Simulation summary

amorphous Ga2O3, O atom (bonded to 3 Ga; 1.85 Å from the defect) at interstitial H (charge -1; as a hydroxyl; nearest metals Ga at 2.4 Å, Ga at 2.5 Å, Ga at 2.5 Å, Ga at 2.6 Å and Ga at 2.9 Å) by r²SCAN (remark: such values missed their lab check; a learned potential made the glass; metals trap two of the electrons, and in HSE06 such forms are almost never as stable as charge +1) → quadrupole coupling C_Q of ¹⁷O 4.17 MHz, field-gradient asymmetry η 0.33
amorphous In-Ga-Zn oxide (In:Ga:Zn = 10:1:1), O atom (bonded to 3 In and 1 Zn at 2.03 to 2.17 Å), defect-free, quenched sample 3 by HSE06 on r2SCAN geometries (remark: such values missed their lab check; a learned potential made the glass) → quadrupole coupling C_Q of ¹⁷O 3.12 MHz
a-InGaZnO4, O atom (bonded to 3 Ga; 2.50 Å from the defect) at an O vacancy (charge +2; the missing O was bonded to 1 Ga and 2 Zn; nearest metals Zn at 2.2 Å, Ga at 2.5 Å, Zn at 2.8 Å, Ga at 3.1 Å and Ga at 3.5 Å) by r²SCAN (remark: such values missed their lab check; a learned potential made the glass) → quadrupole coupling C_Q of ¹⁷O 4.24 MHz, field-gradient asymmetry η 0.75
amorphous In-Ga-Zn oxide (In:Ga:Zn = 1:3:2), O atom (bonded to 1 In, 1 Ga and 1 Zn; 3.25 Å from the defect) at interstitial H (charge +1; as a hydroxyl; nearest metals Ga at 2.5 Å, Zn at 2.7 Å, In at 2.8 Å, Ga at 3.4 Å and Ga at 3.4 Å) by r²SCAN (remark: such values missed their lab check; a learned potential made the glass) → quadrupole coupling C_Q of ¹⁷O 5.31 MHz, field-gradient asymmetry η 0.52
amorphous In-Ga-Zn oxide (In:Ga:Zn = 3:1:1), O atom (bonded to 1 In, 1 Ga and 1 Zn; to 2 In, 1 Ga and 1 Zn without the defect; 2.15 Å from the defect) at an O vacancy (charge +2; the missing O was bonded to 2 In, 1 Ga and 1 Zn; nearest metals Zn at 2.1 Å, In at 2.5 Å, In at 2.5 Å, Ga at 2.7 Å and In at 3.5 Å) by LAK on r2SCAN geometries (remark: such values missed their lab check; a learned potential made the glass; includes a lasting rearrangement of the glass) → quadrupole coupling C_Q of ¹⁷O 4.56 MHz
amorphous In-Zn oxide (In:Zn = 1:5), O atom (bonded to 1 In and 3 Zn; 3.96 Å from the defect) at an O vacancy holding two H (charge 0; as two H on metals; the missing O was bonded to 1 In and 3 Zn; nearest metals Zn at 2.0 Å, Zn at 2.1 Å, In at 2.4 Å, Zn at 2.6 Å and Zn at 2.6 Å) by LAK on r2SCAN geometries (remark: such values missed their lab check; a learned potential made the glass) → quadrupole coupling C_Q of ¹⁷O 1.49 MHz
non-crystalline In-Zn oxide of metal composition In:Zn = 1:1, O atom (bonded to 1 In and 3 Zn; 2.97 Å from the defect) at an O vacancy (charge 0; the missing O was bonded to 4 In; nearest metals In at 1.7 Å, In at 2.2 Å, In at 2.3 Å, In at 2.6 Å and Zn at 3.1 Å) by r²SCAN (remark: such values missed their lab check; a learned potential made the glass; includes a lasting rearrangement of the glass) → quadrupole coupling C_Q of ¹⁷O 3.04 MHz, field-gradient asymmetry η 0.62
amorphous In-Ga-Zn oxide (In:Ga:Zn = 2:1:1), O atom (bonded to 3 In and 1 Zn at 2.01 to 2.13 Å), defect-free, quenched sample 2 by HSE06 on r2SCAN geometries (remark: such values missed their lab check; a learned potential made the glass) → quadrupole coupling C_Q of ¹⁷O -1.63 MHz